Computed values

amorphous phase of In-Ga-Zn-O with 1:1:4 cation stoichiometry, In atom (neighbours O at 2.03, 2.03, 2.08 and 2.12 Å; nearest metal Zn at 3.13 Å; 2.14 Å from the defect) at an O vacancy (charge +1; the missing O was bonded to 1 In and 3 Zn; nearest metals Zn at 1.7 Å, Zn at 1.9 Å, In at 2.1 Å, Zn at 2.5 Å and Ga at 3.6 Å) / r²SCAN (remark: a learned potential made the glass; it may ionize in a larger cell; this form is never the stable one in HSE06) / atomic s spin population ρ_s in the PAW sphere: 0.013 electrons / spin-up minus spin-down p occupancy of the atom's PAW sphere: 0.013 electrons / on-site d spin population (PAW sphere): 0.009 electrons
perovskite BaTiO3 with 2 Nb substituting for Ti and 1 Ba vacancy per 8 formula units, stress-free monoclinic Cm phase, most stable ordering found, pseudocubic frame with a ≤ b ≤ c / LDA (remark: the same calculation in r2SCAN+rVV10 missed its lab check; the cell is polar, so this may be a frozen ferroelectric's response) / ω_soft (E ∥ a): 80 cm⁻¹ / ω_soft (E ∥ b): 80 cm⁻¹ / soft-mode frequency (E ∥ c): 121 cm⁻¹ / Δε_soft/ε_ion along a: 0.25 / soft-mode fraction of the ionic dielectric constant along b: 0.25 / soft-mode fraction of the ionic dielectric constant along c: 0.40
amorphous phase of In-Ga-Zn-O with 4:2:3 cation stoichiometry, O atom (bonded to 2 In and 2 Ga; 3.08 Å from the defect) at an O vacancy holding one H (charge -1; as H on metal; the missing O was bonded to 1 In, 1 Ga and 1 Zn; nearest metals Zn at 1.8 Å, In at 1.8 Å, In at 2.8 Å, In at 2.9 Å and Ga at 3.1 Å) / r²SCAN (remark: not checked against measurements; a learned potential made the glass; metals trap two of the electrons, and in HSE06 such forms are almost never as stable as charge +1; without the cell's charged background, about 0.2 eV higher per unit of positive charge; with the core hole its sign may differ) / O 1s BE shift (initial state only) vs. mean O BE of the defect-free film: 0.68 eV / O 1s binding energy shift without final-state effects, relative to the same atom in the absence of the defect: 0.12 eV
dissociation step *Al(CH3)3F → *Al(CH3)2F + *CH3 on the (0001) facet of Ru / rev-vdW-DF2 (remark: a reactant or product has no intact minimum) / r(Al···C) of the scissile bond in the transition structure: 2.85 Å / imaginary frequency of the transition state (magnitude, rigid slab): 112 cm⁻¹ / q_Bader(ads) at the TS: -0.05 e / ΔE_ZPE‡ for the forward reaction: -0.01 eV
reaction Sc(acac)* → Sc* + acac* on Al/Sc-terminated Al3Sc(111), acac: acetylacetonate / optB88-vdW//rev-vdW-DF2 (remark: the same calculation in rev-vdW-DF2 missed its lab check; an earlier saddle may be higher) / activation energy from the adsorbed reactant: 1.81 eV
coplanar O_Se–V_Se defect pair in 2D 2H-WSe2 (free-standing monolayer) / HSE06 (remark: such sites, shapes and spins missed their lab check) / total spin magnetisation (q = 0): 0.0 μB / nearest-neighbor O–W distance in charge state 0: 2.03 Å / Bader charge on O (q = 0): -1.17 e / total spin magnetisation (q = -1): 1 μB / nearest-neighbor O–W distance in charge state -1: 2.03 Å / Bader charge on O (q = -1): -1.17 e
O⁻ formation from gaseous MnOBr by electron-induced ion-pair dissociation, leaving MnBr⁺ / ωB97M-V//ωB97X-D3(BJ) (remark: not checked against measurements; spin-contaminated) / thermochemical reaction threshold ΔE(0 K): 10.23 eV
a-Al2O3 (7.2 OH/nm²), octylphosphonic acid adsorbed, 2.22 nm² surface unit cell, gas-phase pressure of 10 Pa / transition-state theory on optB88-vdW//r2SCAN+rVV10 (remark: not checked against measurements; includes a surface proton's move; one patch of a glass that a learned potential made; the slab has a lower form) / log10 of the equilibrium fractional coverage of the molecular (non-dissociated) precursor state at 250 °C, ignoring its reactions: 0.0
Si(100)(2×1)-Cl, one Cl atop each dimer atom, etch step (*Si)GeCl3 + Cl(g) → *Si• + GeCl4(g) (Cl• breaking the last Ge-Si back bond, from the Ge side; once the site has reacted with 2 Cl2; Ge in place of the reacting Si atom), cell area 1.18 nm² / HSE06-D3(BJ)//r2SCAN+rVV10 with a CCSD(T) cluster correction (remark: not checked against measurements; includes the strain of a crowded layer; without the halogen atom's spin-orbit coupling) / initial-state adsorption energy E_ads (negative values indicate binding): -0.13 eV
gas-phase dissociative ionization e⁻ + AlF3(NHMe2) → AlF2(NHMe2)⁺ + F + 2 e⁻ / CCSD(T)//ωB97X-D3(BJ) (remark: not checked against measurements) / thermochemical reaction threshold ΔE(0 K): 13.22 eV
the gas-phase reaction ZrH3 → ZrH2 + H / a collision-limit estimate on PBE0-D3(BJ) (remark: not checked against measurements; a ground state's spin is unsure) / maximum possible log10 k∞ at 200 °C, k∞ in s⁻¹: -15.8 / maximum possible log10 k∞ at 300 °C, k∞ in s⁻¹: -10.2 / maximum possible log10 k∞ at 400 °C, k∞ in s⁻¹: -6.3
clean molybdenum (110) surface, reaction [C4H7O]* + Mo(cht)(CO)3 → [C4H7O]Mo(cht)(CO)2* + CO (Mo(cht)(CO)3 = tricarbonyl(cycloheptatriene)molybdenum) at a full inhibitor layer of butanal (bound by butanal → C4H7O* + ½ H2; 5.9 per nm²), less one molecule per cell,, 1.54 nm² surface unit cell, gas-phase pressure of 10 Pa / transition-state theory on r2SCAN+rVV10 (remark: not checked against measurements; a spectator ligand has slipped on or left its metal; an unconfirmed saddle; with estimated vibrations) / log10 of the net rate per site in s⁻¹ at 150 °C, ignoring competing reactions: -26.8 / log10 of the net rate per site in s⁻¹ at 250 °C, ignoring competing reactions: -22.5 / log10 of the net rate per site in s⁻¹ at 350 °C, ignoring competing reactions: -19.6
the gas-phase reaction Mo(OMe)5 → Mo(OMe)4 + OMe / a collision-limit estimate on ωB97M(2)//PBE0-D3(BJ) (remark: not checked against measurements; a ground state's spin is unsure) / maximum possible log10 k∞ at 200 °C, k∞ in s⁻¹: -15.4 / maximum possible log10 k∞ at 300 °C, k∞ in s⁻¹: -9.6 / maximum possible log10 k∞ at 400 °C, k∞ in s⁻¹: -5.6
the aqueous cleavage of the Ge-Si bond of GeF3-SiH3 (a cluster model of SiGe) by HF2⁻, 3 further explicit waters, etchant at 1 mol/L, associative path / ωB97M-V/C-PCM//B3LYP-D4 (remark: this method missed its lab check; no saddle was found, so a constrained structure stands in for it) / ΔG_TS1 relative to the sum of the isolated reactants (Ge–F bond making, T = 25 °C): 31.7 kJ mol⁻¹
am-InGaZnO4, Ga atom (bonded to 5 O; to 4 O without the defect; 2.44 Å from the defect) at interstitial H (charge -1; as a hydroxyl; nearest metals Zn at 2.4 Å, Ga at 2.4 Å, Zn at 2.7 Å, In at 3.1 Å and In at 3.3 Å) / LAK on r2SCAN geometries (remark: such values missed their lab check; a learned potential made the glass; metals trap two of the electrons, and in HSE06 such forms are almost never as stable as charge +1; includes a lasting rearrangement of the glass) / ⁷¹Ga quadrupole coupling C_Q (eQV_zz/h): -22.8 MHz
wurtzite AlN [P63mc], P migration by the interstitial mechanism, path: the lowest for long-range travel, charge -1 / GGA-PBEsol (remark: not checked against measurements) / diffusion barrier: 1.30 eV / migration volume (positive if pressure raises the barrier): 0.5 Å3 / strain derivative of the migration barrier for biaxial strain in the (001) plane (tensile positive): -63 meV/% / minimum strain derivative of the migration barrier over orientations, uniaxial stress along [100] (tensile strain positive): -71 meV/% / max. dE_m/dε over orientations (uniaxial stress ∥ [100], tensile ε > 0): 75 meV/%
amorphous In-Zn oxide (In:Zn = 2:1), O atom (bonded to 3 In and 1 Zn; 3.87 Å from the defect) at interstitial H (charge +1; as a hydroxyl; nearest metals Zn at 2.4 Å, In at 2.7 Å, In at 2.7 Å, Zn at 2.8 Å and In at 2.9 Å) / r²SCAN (remark: not checked against measurements; a learned potential made the glass; includes a lasting rearrangement of the glass; without the cell's charged background, about 0.2 eV higher per unit of positive charge; with the core hole its sign may differ) / O 1s BE shift (initial state only) vs. mean O BE of the defect-free film: 0.02 eV / O 1s binding energy shift without final-state effects, relative to the same atom in the absence of the defect: -0.17 eV
formation of TiF* and HF* from TiF2* and H* on the Si-terminated (021) surface of C49-TiSi2 (lattice constants a < c < b) / RPBE//rev-vdW-DF2 (remark: this method puts whole depositions too far uphill; the surface itself rearranges) / surface reaction energy ΔE, each adsorbate in its own cell: 1.12 eV
CH3CH(CH3)NCCHNC(C)CH3* dissociation into CH3CH(CH3)NCCHN* and CH3CC* on the Al/Co-terminated CoAl(110) surface / r2SCAN+rVV10//rev-vdW-DF2 (remark: not checked against measurements; the energy of spin polarization is rev-vdW-DF2's; the slab's lower magnetic state isn't used) / surface reaction energy ΔE, each adsorbate in its own cell: -0.24 eV
HfO2 [P42/nmc], interstitial Ti / r²SCAN / QTAIM charge of the Ti atom with the defect in the +4 charge state: 2.27 e / QTAIM charge of the Ti atom with the defect in the +3 charge state: 1.94 e / QTAIM charge of the Ti atom with the defect in the +2 charge state: 1.60 e / QTAIM charge of the Ti atom with the defect in the +1 charge state: 1.37 e / QTAIM charge of the Ti atom with the defect in the 0 charge state: 1.16 e
GaAs, arsenic–gallium divacancy, charge -1, spin 1/2, about Cs symmetry, nucleus: As with 4 Ga at 2.45 to 2.46 Å, 6.21 Å from the atom with the most spin, mean of 2 alike / PBEsol on HSE06 geometries (remark: this charge is never the stable one; the isotropic part lacks core polarization; in a test radical the isotropic part was over 25% off the all-electron value) / Fermi contact hyperfine constant of ⁷⁵As: 28.1 MHz / ⁷⁵As dipolar hyperfine coupling A_dip (A∥ = A_iso + 2A_dip): 4.53 MHz
NH2/NH-terminated amorphous Si3N4 (4.3 NH2/nm², 4.3 NH/nm²), reaction N-H* + RuCp2 → N-Ru(C5H5)* + CpH (RuCp2 = bis(cyclopentadienyl)ruthenium) at a full inhibitor layer of acetylacetone (enol) (bound by Hacac + NH2* → C5H7O2* + NH3; 3.4 per nm²), less one molecule per cell,, supercell area of 1.16 nm² / optB88-vdW//r2SCAN+rVV10 (remark: not checked against measurements; its edge-sharing tetrahedra may be unusually reactive; one patch of a glass that a learned potential made; the slab has a lower form) / apparent activation energy relative to the separated reactants: 2.55 eV / energy barrier with respect to the adsorbed state: 3.45 eV / ΔE‡ shift of the TS level by the inhibitor (inhibited − uninhibited, best site on each): 1.08 eV / reaction energy before product desorption, relative to the separated reactants: 1.98 eV / reaction energy between isolated reactants and isolated products: 2.30 eV
amorphous phase of In-Ga-Zn-O with 1:4:1 cation stoichiometry, In atom (bonded to 5 O; to 6 O without the defect; 3.66 Å from the defect) at interstitial H (charge -1; as H on metal; nearest metals Ga at 1.5 Å, Zn at 1.7 Å, Ga at 2.9 Å, Ga at 3.3 Å and Ga at 3.4 Å) / r²SCAN (remark: such values missed their lab check, which had only other elements; a learned potential made the glass; usually not the lowest form at this charge) / ¹¹⁵In NMR quadrupolar coupling parameter C_Q: -102 MHz / EFG asymmetry parameter η: 0.49
a-SiO2 (4.1 OH/nm²), triisobutylaluminium adsorbed, 1.45 nm² surface unit cell, gas-phase pressure of 10 Pa / transition-state theory on optB88-vdW//r2SCAN+rVV10 (remark: not checked against measurements; one patch of a glass that a learned potential made; the slab has a lower form) / log10 of the equilibrium fractional coverage of the molecular (non-dissociated) precursor state at 250 °C, ignoring its reactions: -0.3
rhombohedral MoS2, aluminum on the molybdenum site / HSE06 (remark: a charge may not be stable; not checked against measurements) / charge-state transition level (3-/2-) referenced to the VBM: 1.18 eV / charge-state transition level (3-/2-) under the CBM: 0.15 eV
amorphous phase of In-Ga-Zn-O with 1:3:2 cation stoichiometry, O atom (of a hydroxyl; neighbours Ga at 1.85 Å (which has 4 O), Zn at 2.00 Å (3 O); H at 0.983 Å; 0.98 Å from the defect) at interstitial H (charge -1; as a hydroxyl; nearest metals Ga at 2.5 Å, Zn at 2.5 Å, Ga at 2.6 Å, In at 3.0 Å and Zn at 3.4 Å) / LAK ΔSCF on r2SCAN geometries (remark: a learned potential made the glass; metals trap two of the electrons, and in HSE06 such forms are almost never as stable as charge +1; without the cell's charged background, about 0.2 eV higher per unit of positive charge) / O 1s binding energy relative to the average for oxygen in the defect-free film: 0.93 eV
bromellite (BeO), diffusion of interstitial carbon, path: the lowest for long-range travel, charge -2 / r²SCAN (remark: a rival form or path lies close; not checked against measurements) / lowest eigenvalue of the saddle-point elastic dipole tensor relative to the orientation-averaged ground state (positive for lattice expansion): -11.0 eV / ΔP_2 (ΔP_1 ≤ ΔP_2 ≤ ΔP_3), principal values of the saddle-point elastic dipole minus the orientation-averaged ground-state dipole, positive = expansive: 2.1 eV / largest eigenvalue of ΔP_ij = P_ij(saddle) − ⟨P_ij(ground state)⟩ averaged over orientations (positive for lattice expansion): 12.6 eV
the reaction CHCC* → CH* + C2* on Si-terminated tetragonal MoSi2(112) / rev-vdW-DF2 (remark: not checked against measurements; the surface itself rearranges) / surface reaction energy ΔE, each adsorbate in its own cell: 0.83 eV
aqueous [Ni(NH2OH)(H2O)5]²⁺ ion, octahedral, triplet, ligand bound by 1 amine N, protonated at O on N; ligand, in any protonation state: hydroxylamine / B3LYP-D4/C-PCM with no outer waters / highest harmonic vibrational frequency: 3825 cm⁻¹
amorphous sp²-bonded BN, reaction B-N + NH3 → B-NH2 + H-N of one molecule with one B-N bond, at one 1.47 Å bond picked as typical, with the attacked B bonded to 3 N, and the leaving N to 3 B at angles of 110° and 122° to the bond / r2SCAN+rVV10 (remark: barely checked against measurements; the glass is a bond-switching model; probably about 0.2 eV too low, to judge by coupled cluster on molecules; the attacked bond doesn't fully break) / saddle-point energy (isolated molecule + pristine glass taken as zero): 1.39 eV
RhSn [P213], r2SCAN structure / HSE06 / Sharvin conductance per unit area through the (001) plane: 0.143 ×10¹⁵ S/m² / Sharvin conductance per unit area through the (110) plane: 0.145 ×10¹⁵ S/m² / Sharvin conductance per unit area through the (111) plane: 0.147 ×10¹⁵ S/m²
cubic C [Fd-3m, No. 227], (001)[100] shear loading, all other σ_ij = 0 / RPBE / Cauchy shear stress at 1.4% shear strain: 7.63 GPa / Cauchy shear stress at 3.5% shear strain: 19.0 GPa / Cauchy shear stress at 7% shear strain: 37.6 GPa / Cauchy shear stress at 10.5% shear strain: 55.3 GPa / Cauchy shear stress at 14% shear strain: 71.8 GPa / Cauchy shear stress at 17.5% shear strain: 86.7 GPa